{"compound": "Zn4SeS3", "space_group": "R3m, No. 160", "method": "strained cells' levels (r2SCAN, without spin-orbit coupling)", "valence-band deformation potential [eV]": 3.1}
{"compound": "UMn (331) surface", "space_group": "Fd-3m, No. 227", "method": "r²SCAN", "electron work function [eV]": 3.96}
{"compound": "chalcopyrite BeSnP2", "method": "HSE06", "calculated electronic band gap [eV]": 1.65}
{"compound": "SnTe2", "space_group": "P-3m1", "method": "r²SCAN", "rms Fermi velocity [10⁵ m/s]": 10.04, "plasma frequency along the a axis [eV]": 6.13, "ωp,b [eV]": 6.13, "unscreened plasma frequency along c [eV]": 7.26}
{"compound": "CdGaON", "space_group": "Pca21, No. 29", "method": "DD-r2SCANH with spin-orbit coupling", "DD-r²SCANH Eg(min. direct) − Eg(fundamental) [eV]": 0.00}
{"compound": "Zr3N2", "space_group": "R-3c, No. 167", "method": "r²SCAN", "avg. imaginary dielectric constant from band-to-band transitions (800–2500 nm)": 31.1, "average C_abs/V of a small sphere in water (λ = 700–1350 nm) [μm² per μm³]": 7.0, "average C_abs/V of a small sphere in water (λ = 400–700 nm) [μm² per μm³]": 17.6}
{"compound": "Zn2Ge3O8 (10-12) surface", "space_group": "P63mc, No. 186", "method": "r2SCAN+U", "remark": "may be polar", "surface energy σ [J m-2]": 1.32}
{"compound": "MgIn2N2", "space_group": "R-3m", "method": "Boltzmann equation in r2SCAN", "r2SCAN BTE coherent share of κ_lat at 300 K [%]": 2.00, "κL anisotropy (max/min) at 300 K from the r²SCAN phonon BTE": 1.07, "lattice thermal conductivity along the least conductive direction at 300 K (r2SCAN) [W/(m·K)]": 9.24, "average frequency-normalised phonon linewidth at 300 K (Boltzmann transport, r2SCAN) [%]": 2.80, "orientation-averaged phonon thermal conductivity at 300 K from r²SCAN Boltzmann transport calculations [W/(m·K)]": 9.66}
{"compound": "Pr3Pt3Sb4", "space_group": "I-43d", "method": "r²SCAN", "volume per atom [Å³/atom]": 24.9}
{"compound": "AgIn2AsS2", "space_group": "I-4m2, No. 119", "method": "HSE06", "a-axis lattice thermal conductivity at 300 K (BTE, HSE06) [W/(m·K)]": 3.23, "κL along b at 300 K (BTE, HSE06) [W/(m·K)]": 3.23, "c-axis κl at T = 300 K obtained by solving the BTE at the HSE06 level [W/(m·K)]": 1.58, "mean free path above which phonons carry half of the heat at 300 K (Boltzmann transport, HSE06) [nm]": 55.3, "orientation-averaged phonon thermal conductivity at 300 K excluding phonon-isotope scattering (BTE with the HSE06 hybrid functional) [W/(m·K)]": 2.69, "4ph share of the total scattering rate of heat-carrying phonons at 300 K (HSE06 phonon BTE) [%]": 29.1}
{"compound": "Zn4Se3S", "space_group": "I-42m, No. 121", "system": "temperature: 300, bands: hse06, carriers: electrons, doping: 19", "method": "strained cells' levels (r2SCAN, without spin-orbit coupling)", "electron deformation potential [eV]": 6.6}
{"compound": "Fe5GaAl2", "space_group": "I4/mmm, No. 139", "system": "without spin polarization", "method": "r²SCAN", "ρ_calc [g cm⁻³]": 7.52, "cohesive energy [eV/atom]": 3.92, "total density of states (TDOS) at EF [per eV per atom]": 1.753}